ωB97X-D3(BJ) run on intermediate in the gas-phase exchange of ligands between TaH₂I₃ and BH₃ to give TaH₃I₂ and BH₂I, singlet, with both the old and the new bonds finished: Ta–I distance (bond broken in the reaction) = 2.86 Å, MBO(Ta–I) for the bond broken during the reaction = 0.55, B–H distance (bond broken in the reaction) = 1.26 Å, MBO(B–H) for the bond broken during the reaction = 0.64, Ta–H separation for the bond created by the reaction = 2.01 Å, Ta-H MBO (bond formed on reaction) = 0.29